Simulation summary

According to DFT (r2SCAN), Ga6MnY2 (Fm-3m) has an imaginary part of the interband dielectric function at 0.5 eV of 33, an imaginary part of the interband dielectric function at 0.75 eV of 33, an imaginary part of the interband dielectric function at 1 eV of 27, an imaginary part of the interband dielectric function at 1.25 eV of 24, an imaginary part of the interband dielectric function at 1.5 eV of 24 and an imaginary part of the interband dielectric function at 2 eV of 26. According to DFT (r2SCAN), Ba3Ga4Pd4 (I-43m) has an imaginary part of the interband dielectric function at 3 eV of 8.8 and an imaginary part of the interband dielectric function at 5 eV of 5.1. According to DFT (r2SCAN), B4NdOs4 (P4_2/n) has an imaginary part of the interband dielectric function at 0.5 eV of 15, an imaginary part of the interband dielectric function at 0.75 eV of 16, an imaginary part of the interband dielectric function at 1 eV of 17, an imaginary part of the interband dielectric function at 1.25 eV of 22, an imaginary part of the interband dielectric function at 1.5 eV of 20 and an imaginary part of the interband dielectric function at 2 eV of 19. According to DFT (r2SCAN), HfMgN4Zr2 (P2/m) has an imaginary part of the interband dielectric function at 0.5 eV of 6.7, an imaginary part of the interband dielectric function at 0.75 eV of 5.4, an imaginary part of the interband dielectric function at 1 eV of 2.5, an imaginary part of the interband dielectric function at 1.25 eV of 2.3, an imaginary part of the interband dielectric function at 1.5 eV of 2.5 and an imaginary part of the interband dielectric function at 2 eV of 3.6. At the DFT (r2SCAN) level, NiSe4Sn (Imma) shows an imaginary part of the interband dielectric function at 3 eV of 7.9 and an imaginary part of the interband dielectric function at 5 eV of 7.5. According to DFT (r2SCAN), Sc6PtAs2S3 (C2/m) has an imaginary part of the interband dielectric function at 0.5 eV of 55, an imaginary part of the interband dielectric function at 0.75 eV of 30, an imaginary part of the interband dielectric function at 1 eV of 19, an imaginary part of the interband dielectric function at 1.25 eV of 14, an imaginary part of the interband dielectric function at 1.5 eV of 10 and an imaginary part of the interband dielectric function at 2 eV of 7.5. According to DFT (r2SCAN), RhPt3Sb4 (P2/m) has an imaginary part of the interband dielectric function at 3 eV of 7.9 and an imaginary part of the interband dielectric function at 5 eV of 8.9. At the r²SCAN+rVV10 level, AsLa4Se3 (Pm-3m) shows an imaginary part of the interband dielectric function at 0.5 eV of 8.5, an imaginary part of the interband dielectric function at 0.75 eV of 2.0, an imaginary part of the interband dielectric function at 1 eV of 1.5, an imaginary part of the interband dielectric function at 1.25 eV of 1.1, an imaginary part of the interband dielectric function at 1.5 eV of 1.4 and an imaginary part of the interband dielectric function at 2 eV of 2.3. At the DFT (r2SCAN) level, Al4CuNiSr2 (Amm2) shows an imaginary part of the interband dielectric function at 0.5 eV of 58, an imaginary part of the interband dielectric function at 0.75 eV of 45, an imaginary part of the interband dielectric function at 1 eV of 21, an imaginary part of the interband dielectric function at 1.25 eV of 15, an imaginary part of the interband dielectric function at 1.5 eV of 13 and an imaginary part of the interband dielectric function at 2 eV of 10. At the DFT (r2SCAN) level, Ag7Mg2Sr3 (R-3m) shows an imaginary part of the interband dielectric function at 3 eV of 2.1 and an imaginary part of the interband dielectric function at 5 eV of 4.0. At the DFT (r2SCAN) level, Ni9Al3C (P4/mmm) shows an imaginary part of the interband dielectric function at 0.5 eV of 54, an imaginary part of the interband dielectric function at 0.75 eV of 77, an imaginary part of the interband dielectric function at 1 eV of 67, an imaginary part of the interband dielectric function at 1.25 eV of 53, an imaginary part of the interband dielectric function at 1.5 eV of 35 and an imaginary part of the interband dielectric function at 2 eV of 15. According to DFT (r2SCAN), CuMg4 (I4/m) has an imaginary part of the interband dielectric function at 3 eV of 3.1 and an imaginary part of the interband dielectric function at 5 eV of 1.3. At the DFT (r2SCAN) level, Ag15In2La2 (R-3m) shows an imaginary part of the interband dielectric function at 3 eV of 6.0 and an imaginary part of the interband dielectric function at 5 eV of 4.6. At the DFT (r2SCAN) level, Sr2PtAu (P21/m) shows an imaginary part of the interband dielectric function at 3 eV of 12 and an imaginary part of the interband dielectric function at 5 eV of 4.2. At the DFT (r2SCAN) level, Rh4TiZn3 (I4/mmm) shows an imaginary part of the interband dielectric function at 0.5 eV of 30, an imaginary part of the interband dielectric function at 0.75 eV of 37, an imaginary part of the interband dielectric function at 1 eV of 33, an imaginary part of the interband dielectric function at 1.25 eV of 29, an imaginary part of the interband dielectric function at 1.5 eV of 26 and an imaginary part of the interband dielectric function at 2 eV of 24. According to DFT (r2SCAN), HfPt5Zn2 (I4/mmm) has an imaginary part of the interband dielectric function at 0.5 eV of 23, an imaginary part of the interband dielectric function at 0.75 eV of 31, an imaginary part of the interband dielectric function at 1 eV of 29, an imaginary part of the interband dielectric function at 1.25 eV of 21, an imaginary part of the interband dielectric function at 1.5 eV of 17 and an imaginary part of the interband dielectric function at 2 eV of 21. At the DFT (r2SCAN) level, GaPd9Sb2 (P4/mmm) shows an imaginary part of the interband dielectric function at 0.5 eV of 32, an imaginary part of the interband dielectric function at 0.75 eV of 29, an imaginary part of the interband dielectric function at 1 eV of 37, an imaginary part of the interband dielectric function at 1.25 eV of 51, an imaginary part of the interband dielectric function at 1.5 eV of 45 and an imaginary part of the interband dielectric function at 2 eV of 34. At the DFT (r2SCAN) level, LaYNi2B2N2 (P4mm) shows an imaginary part of the interband dielectric function at 0.5 eV of 30, an imaginary part of the interband dielectric function at 0.75 eV of 23, an imaginary part of the interband dielectric function at 1 eV of 15, an imaginary part of the interband dielectric function at 1.25 eV of 7.0, an imaginary part of the interband dielectric function at 1.5 eV of 5.6 and an imaginary part of the interband dielectric function at 2 eV of 6.8. At the DFT (r2SCAN) level, SrCaPt2Zn (Imm2) shows an imaginary part of the interband dielectric function at 3 eV of 8.6 and an imaginary part of the interband dielectric function at 5 eV of 6.0. At the DFT (r2SCAN) level, Ag3GaSc4 (R-3m) shows an imaginary part of the interband dielectric function at 0.5 eV of 26, an imaginary part of the interband dielectric function at 0.75 eV of 11, an imaginary part of the interband dielectric function at 1 eV of 11, an imaginary part of the interband dielectric function at 1.25 eV of 11, an imaginary part of the interband dielectric function at 1.5 eV of 11 and an imaginary part of the interband dielectric function at 2 eV of 11. At the DFT (r2SCAN) level, MnPtTi2 (Fm-3m) shows an imaginary part of the interband dielectric function at 0.5 eV of 96, an imaginary part of the interband dielectric function at 0.75 eV of 51, an imaginary part of the interband dielectric function at 1 eV of 39, an imaginary part of the interband dielectric function at 1.25 eV of 31, an imaginary part of the interband dielectric function at 1.5 eV of 25 and an imaginary part of the interband dielectric function at 2 eV of 16. According to DFT (r2SCAN), Pd3PtSi4 (Pm) has an imaginary part of the interband dielectric function at 3 eV of 15 and an imaginary part of the interband dielectric function at 5 eV of 9.7. At the DFT (r2SCAN) level, B3FeV (Cmcm) shows an imaginary part of the interband dielectric function at 0.5 eV of 35, an imaginary part of the interband dielectric function at 0.75 eV of 32, an imaginary part of the interband dielectric function at 1 eV of 38, an imaginary part of the interband dielectric function at 1.25 eV of 36, an imaginary part of the interband dielectric function at 1.5 eV of 31 and an imaginary part of the interband dielectric function at 2 eV of 24. At the DFT (r2SCAN) level, NaPd6Si4 (P-6m2) shows an imaginary part of the interband dielectric function at 0.5 eV of 56, an imaginary part of the interband dielectric function at 0.75 eV of 47, an imaginary part of the interband dielectric function at 1 eV of 54, an imaginary part of the interband dielectric function at 1.25 eV of 34, an imaginary part of the interband dielectric function at 1.5 eV of 20 and an imaginary part of the interband dielectric function at 2 eV of 14.